DFT results

Calculations on Ga2Ge2O7(010) surface (P21/c) (14.6 Å thick film) with r²SCAN yield an E_vac − E_VBM of 8.05 eV.

Calculations on a nanosheet of SSi (Cmc21) (2 monolayers) with r²SCAN+D3(BJ) yield an E_vac − E_VBM of 5.06 eV.

With EV93, we obtain for the (11-20) surface of BeZn4S3Te2 (R3m) (5.9 Å film) an E_vac − E_VBM of 5.17 eV.

Calculations on a neutral Sn monovacancy (V_{Sn}) in a sheet of Br3LiSn (periodic cell with 20 atoms) with TASK (remark: doubtful) yield an E_vac − E_VBM of 6.35 eV.

Calculations on the (110) surface of ScInMnSe3 (Cmcm) (11.1 Å film) with HSE (remark: not the ground state) yield an E_vac − E_VBM of 4.81 eV.

With HSE, we obtain for CdPb2Se3(10-10) surface (P-3m1) (10.9 Å thick film) an E_vac − E_VBM of 5.24 eV.

With rVV10, we obtain for a nanosheet of SbScSeTe2 (C2/m) (2 monolayers) an E_vac − E_VBM of 5.35 eV.

Calculations on ordered SrSe0.8Te0.2(001) surface (I4/m) (12.6 Å thick film) with GGA-PBEsol yield an E_vac − E_VBM of 4.56 eV.

Calculations on a (110) film of KNa2P (about 8 Å thick (on the ordered crystal's own axes)) with HSE yield an E_vac − E_VBM of 3.25 eV.

Calculations on Cu2GeHgS3Te(010) surface (Cm) (4.0 Å thick film) with HISS+SOC yield an E_vac − E_VBM of 6.50 eV.

Calculations on tetragonal CaCl2(101) surface (6.9 Å thick film) with r²SCAN yield an E_vac − E_VBM of 7.66 eV.

With r²SCAN, we obtain for GeO8SrV2(110) surface (C2/m) (9.2 Å thick film) an E_vac − E_VBM of 8.54 eV.

Calculations on a (010) film of TlCdSb (about 10 Å thick) with r²SCAN yield an E_vac − E_VBM of 4.16 eV.

With HISS, we obtain for a film, in (110) orientation, of O7Sr2V2 (~12 Å thick, indexed on the ordered crystal's axes, outermost O replaced by S) an E_vac − E_VBM of 7.57 eV.

Calculations on AlCaHSi(11-20) surface (P3m1) (4.1 Å thick film) with AM05 yield an E_vac − E_VBM of 3.65 eV.

Calculations on Ag2O6TeZn2(010) surface (C2/m) (4.6 Å thick film) with N12-SX yield an E_vac − E_VBM of 5.93 eV.